Calculated properties

Q: What does vdW-DF-cx give for neutral N in an interstitial position (N_i) in Mg14SiSb (P-6m2) (cell size N_atoms = 32)?
A: The electronic DOS in a window of about ±0.4 eV centered on the Fermi energy is 0.356 states/eV per atom.

Q: What does LDA give for the mercury zinc selenide HgZn3Se4 (Pmn21) (remark: doubtful: it includes the strain energy of another functional's geometry)?
A: The formation energy from the elements is -0.47 eV per atom.

Task: estimate the HSE06 result for the (0 1 0) face of Sr2GeNAs (P21/m) (3.9-Å-thick slab).
Answer: surface energy γ 0.43 J/m²

Task: estimate the SG4 result for the bismuth telluride Bi4Te3 (C2/m).
Answer: calculated electronic band gap 0.00 eV

Q: What does MACE-MPA-0 (machine-learned potential) give for a Ga-on-Mg substitution (GaMg) in rubidium magnesium hydride Rb3MgH5 (I4/mcm) (1 of 4 replaced)?
A: The substitution energy is 0.41 eV.

Task: estimate the HSE06 result for the neutral Zn vacancy (VZn) in ZnTiO3 (zinc metatitanate) (P-1) (cell size N_atoms = 30).
Answer: average outward breathing displacement of the defect's nearest neighbours 0.114 Å and largest host-atom relaxation distance 0.372 Å

Task: estimate the r²SCAN result for the (0 0 1) face of Ta-W-Mo compound Ta2WMo8 (C2/m) (20.5-Å-thick slab).
Answer: surface energy γ 3.54 J/m²

Task: estimate the r²SCAN result for an In-on-Sc substitution (InSc) (8-fold site) in Sc5Sb3S (P63/mcm) (dopant: In, 5%).
Answer: electronic DOS in a window of about ±0.4 eV centered on the Fermi energy 0.672 states/eV per atom